Calculated properties

Calculations on Cu<sub>3</sub>O<sub>16</sub>P<sub>4</sub>Sr<sub>3</sub> (C2/c) with DFT (r2SCAN) yield an average electron effective mass of 28.00 mₑ.